First-principles data

GaLuO3 [C2/m, #12] by DFT-r2SCAN → formation energy per atom -2.97 eV per atom
HfSr2GeO6 [Fm-3m, #225] by DFT-PBE → formation energy per atom -2.78 eV per atom
VTi2ZrHfN5 [Imm2, #44] by DFT-r2SCAN (remark: doubtful: it includes the strain energy of another functional's geometry) → formation energy per atom -1.75 eV per atom
LuNi2Ge2 [I4/mmm] by DFT-r2SCAN → formation energy per atom -0.65 eV per atom